Q: What does HSE06 on r2SCAN geometries give for an In atom (bonded to 6 O; 3.06 Å from the defect) at interstitial H (charge -1; as H on metal; nearest metals In at 1.7 Å, In at 2.1 Å, Zn at 2.9 Å, Ga at 3.0 Å and In at 3.1 Å) in amorphous InGaZnO_x (In/Ga/Zn molar ratio 4/2/3) (remark: such values missed their lab check, which had only other elements; a learned potential made the glass; usually not the lowest form at this charge)?
A: The quadrupole coupling C_Q of ¹¹⁵In is 77 MHz.

Q: What does rev-vdW-DF2 give for an adlayer of SiCl on Si-terminated IrSi(011) (axes b < a < c) (1.57 nm² cell) (remark: not checked against measurements)?
A: The mean formation energy per adsorbate (0.6 per nm², against SiH4(g), HCl(g) and H2(g)) is -1.89 eV, the mean formation energy per adsorbate (2.5 per nm², against SiH4(g), HCl(g) and H2(g)) is -2.16 eV, the mean formation energy per adsorbate (3.8 per nm², against SiH4(g), HCl(g) and H2(g)) is -2.13 eV, the mean formation energy per adsorbate (5.1 per nm², against SiH4(g), HCl(g) and H2(g)) is -2.10 eV, the mean formation energy per adsorbate (5.7 per nm², against SiH4(g), HCl(g) and H2(g)) is -2.01 eV and the mean formation energy per adsorbate (6.4 per nm², against SiH4(g), HCl(g) and H2(g)) is -1.91 eV.